Computed values

r2SCAN+SOC gives TiNb5Ta2C6 (Amm2, #38) (remark: doubtful: it includes the strain energy of another functional's geometry) an energy of mixing ΔE_mix (reference states: Ti3TaC3 and Nb3TaC3, both in space group Cmcm) of -7.670 meV per atom.